{"compound": "the gas-phase reaction Cd(OiPr)2 → Cd(OH)(OiPr) + propene", "method": "transition-state theory on ωB97M(2)//PBE0-D3(BJ)", "remark": "not checked against measurements", "log10 of the high-pressure rate constant in s⁻¹ (200 °C)": -13.9, "log10 of the high-pressure rate constant in s⁻¹ (300 °C)": -8.9, "log10 of the high-pressure rate constant in s⁻¹ (400 °C)": -5.5}
{"compound": "gas-phase reaction As(iPr)3 → AsH(iPr)2 + propene", "method": "transition-state theory on ωB97M-V//PBE0-D3(BJ)", "remark": "not checked against measurements", "log10 of the high-pressure rate constant in s⁻¹ (200 °C)": -17.1, "log10 of the high-pressure rate constant in s⁻¹ (300 °C)": -11.7, "log10 of the high-pressure rate constant in s⁻¹ (400 °C)": -7.9}
{"compound": "gas-phase reaction ZnCl(NHtBu) → ZnCl(NH2) + Me2C=CH2", "method": "transition-state theory on ωB97M(2)//PBE0-D3(BJ)", "remark": "not checked against measurements", "log10 of the high-pressure rate constant in s⁻¹ (200 °C)": -18.3, "log10 of the high-pressure rate constant in s⁻¹ (300 °C)": -12.8, "log10 of the high-pressure rate constant in s⁻¹ (400 °C)": -8.9}
{"compound": "gas-phase reaction ZnH(NiPr2) → ZnH2 + iPrN=CMe2", "method": "transition-state theory on PBE0-D3(BJ)", "remark": "not checked against measurements", "log10 of the high-pressure rate constant in s⁻¹ (200 °C)": -4.4, "log10 of the high-pressure rate constant in s⁻¹ (300 °C)": -1.3, "log10 of the high-pressure rate constant in s⁻¹ (400 °C)": 0.9}